1. tetragonal VWO5 (I4mm): DFT-PBEsol atomic volume 16 Å³/atom
2. trigonal Mn3Co6Ga2Ge (P-3m1), -4.5% uniaxial strain along [11-20]: DFT-PBE atomic volume 12 Å³/atom
3. tetragonal BaCdPF (P4/nmm), +4.5% biaxial strain in the (001) plane: GW (G0W0@PBEsol) calculated lowest direct band-gap energy E_dir 1.430 eV
4. tetragonal TlPO3 (P-421c), +0.5% uniaxial strain along [001]: DFT-PBEsol a-axis length 7.569 Å, c lattice constant 11.13 Å, mass per unit volume 5.904 g/cm3, average nearest-neighbor distance ⟨d_NN⟩ 1.773 Å, shortest P–neighbor distance in the first coordination shell 1.497 Å, maximum first-shell bond length around phosphorus 1.625 Å [measured: unstrained TlPO3 (P-421c): a = 7.635, c = 11.087 Å]